First-principles data

Within r²SCAN, the 96 O atoms in amorphous-phase InGaZnO4 (pristine structure from quench run 8) (remark: not checked against measurements; a learned potential made the glass) is found to have an avg. O 1s ΔBE vs. overall mean (initial state, 10 sites bonded to 1 In + 1 Ga + 1 Zn) of -0.12 eV, an avg. O 1s ΔBE vs. overall mean (initial state, 7 sites bonded to 1 In + 1 Ga + 2 Zn) of 0.17 eV and a mean initial-state O 1s core-level shift (CLS) of the 4 sites with 1 In and 3 Zn nearest neighbours, relative to the mean binding energy of all O sites of -0.11 eV.